DFT results

formula  space group  case  theory  remark  result  expt.
CdYAl4  Immm  -  PBEsol  -  lowest optical phonon at the zone centre (negative if imaginary) 36.78 cm⁻¹  -
Cs2HfCl4Br2  C2/m  +3% (100) biaxial strain, out-of-plane dimension fixed  PBEsol  -  lowest optical phonon at the zone centre (negative if imaginary) 28.54 cm⁻¹; mean electronic relative permittivity 3.074; long-wavelength refractive index (mean over directions) 1.753  -
Pd3Zn  Pm-3m  +1.5% (001) biaxial strain  HSE06  -  lowest optical phonon at the zone centre (negative if imaginary) 121.2 cm⁻¹  -
CsGaSe2  C2/c  at 0.5 GPa  r2SCAN  -  lowest optical phonon at the zone centre (negative if imaginary) 29.11 cm⁻¹; mean electronic relative permittivity 4.113; long-wavelength refractive index (mean over directions) 2.028  -
B2Al2N3As  Pmm2  -  HSE06  -  lowest optical phonon at the zone centre (negative if imaginary) -172.0 cm⁻¹  -
Zr2AuCu  P4/mmm  -  PBEsol  -  lowest optical phonon at the zone centre (negative if imaginary) 61.98 cm⁻¹  -
Cd4HgSe5  R3m  at 4 GPa  r2SCAN  -  lowest optical phonon at the zone centre (negative if imaginary) 13.11 cm⁻¹  -
AlB6N4P3  R3m  -1.5% biaxial strain in the (0001) plane  r2SCAN  -  lowest optical phonon at the zone centre (negative if imaginary) 107.7 cm⁻¹  -
Ti3Si  Pm-3n  -  HISS  -  lowest optical phonon at the zone centre (negative if imaginary) 104.2 cm⁻¹  -
BaSrZnAl  R3m  -  PBEsol  -  lowest optical phonon at the zone centre (negative if imaginary) 54.71 cm⁻¹; resistivity from phonons at 300 K (in the basal plane) 99.46 μΩ cm; resistivity from phonons at 300 K (along c) 228.8 μΩ cm; electron-phonon coupling constant λ 0.648; electrons' mean free path at 300 K 2.167 nm  -
Rb2PtSe2  Immm  +3.6% (100) biaxial strain  SOGGA  -  lowest optical phonon at the zone centre (negative if imaginary) 45.57 cm⁻¹  -
LaZn5P  P4/mmm  -  PET-OMat-S (machine-learned potential)  -  lowest optical phonon at the zone centre (negative if imaginary) -91.92 cm⁻¹  -
In4AlPAs4  Imm2  3 GPa  PBEsol  -  lowest optical phonon at the zone centre (negative if imaginary) 39.45 cm⁻¹  -
Ba2Cu3AgO4  C2/m  at 1.5 GPa  PBEsol  -  lowest optical phonon at the zone centre (negative if imaginary) 23.12 cm⁻¹  -
Sc4AgZn  P4/mmm  -  MACE-MPA-0 (machine-learned potential)  -  lowest optical phonon at the zone centre (negative if imaginary) 68.72 cm⁻¹  -
SrVAsO6  P312  -  r2SCAN  -  lowest optical phonon at the zone centre (negative if imaginary) -74.99 cm⁻¹  -
ScAlWO6  P312  -  PBEsol  -  lowest optical phonon at the zone centre (negative if imaginary) 108.9 cm⁻¹; mean electronic relative permittivity 5.144; lattice thermal conductivity along the c axis at 300 K 6.181 W/(m K); long-wavelength refractive index (mean over directions) 2.268; birefringence (extraordinary less ordinary index) -0.084  -
BaSrAsI  R3m  -0.8% biaxial strain in the (11-20) plane  MACE-MPA-0 (machine-learned potential)  -  lowest optical phonon at the zone centre (negative if imaginary) 53.24 cm⁻¹  -
Be2Zn3S5  R3m  -  PBEsol  -  lowest optical phonon at the zone centre (negative if imaginary) 55.03 cm⁻¹; mean electronic relative permittivity 5.775; lattice thermal conductivity across the c axis at 300 K 25.35 W/(m K); mean lattice thermal conductivity at 300 K with a single isotope of each element 23.47 W/(m K); long-wavelength refractive index (mean over directions) 2.403; birefringence (extraordinary less ordinary index) 0.038  -
SrAl2O4 (strontium aluminate)  Pnma  lattice parameters set to CaAl2O4 values  r2SCAN  -  lowest optical phonon at the zone centre (negative if imaginary) 119.2 cm⁻¹; mean electronic relative permittivity 3.394; long-wavelength refractive index (mean over directions) 1.842  unstrained SrAl2O4 (P21): refractive index = 1.663 (at 589 nm, greatest principal value)
ZrNi2Hg3  P6/mmm  -  HSE03  -  lowest optical phonon at the zone centre (negative if imaginary) -58.12 cm⁻¹  -
K3TaS4  I-43m  -  r2SCAN  -  lowest optical phonon at the zone centre (negative if imaginary) 51.38 cm⁻¹; mean electronic relative permittivity 3.554; long-wavelength refractive index (mean over directions) 1.885; birefringence (extraordinary less ordinary index) 0.000  -
NaLi3Be2S4  Cm  at 4 GPa  PBEsol  -  lowest optical phonon at the zone centre (negative if imaginary) 140.4 cm⁻¹  -
Al3BP4  R3m  -  r2SCAN  -  lowest optical phonon at the zone centre (negative if imaginary) 89.40 cm⁻¹  -
MgCdSSe  P4/mmm  -  LDA  -  lowest optical phonon at the zone centre (negative if imaginary) 64.57 cm⁻¹  -
Cd2Ge2AsP3  C2  +1% uniaxial strain parallel to [100]  PBEsol  -  lowest optical phonon at the zone centre (negative if imaginary) 54.64 cm⁻¹  -
AlB2-type zirconium diboride  -  -0.5% (10-10) biaxial strain  r2SCAN  -  lowest optical phonon at the zone centre (negative if imaginary) 457.3 cm⁻¹  -
chalcopyrite copper gallium sulfide  I-42d  -1.5% (001) biaxial strain  PET-MAD-S 1.6 (machine-learned potential)  -  lowest optical phonon at the zone centre (negative if imaginary) 73.19 cm⁻¹  -
AuAgBr6  R-3  -  WC  doubtful: it relaxed to a cell whose proportions differ from the given one's by over 8%  lowest optical phonon at the zone centre (negative if imaginary) 15.18 cm⁻¹  -
KTiO3  C2/m  on the lattice of KHfO3  HSE06  -  lowest optical phonon at the zone centre (negative if imaginary) -155.1 cm⁻¹  -
HfFeIrIn  F-43m  +1.2% biaxial strain in the (110) plane  r2SCAN  -  lowest optical phonon at the zone centre (negative if imaginary) 153.6 cm⁻¹  -
Y2Sc2GaN5  Immm  -  PBEsol  -  lowest optical phonon at the zone centre (negative if imaginary) -191.2 cm⁻¹  -